Simulation summary

ordered Sn0.25Si0.25Ge0.5 (space group P-4m2, no. 115), +3.6% uniaxial deformation along [001], cell otherwise fixed
functional: DFT (PBE)
E_strained − E_unstrained: 8.579 meV/atom
uniaxial tensile stress (negative in compression): 2.894 GPa

MgZn5O6 (space group P-4m2), +0.75% uniaxial strain along [100]
functional: rigid-ion Morse (force field)
E_strained − E_unstrained: 0.198 meV/atom
uniaxial tensile stress (negative in compression): 0.708 GPa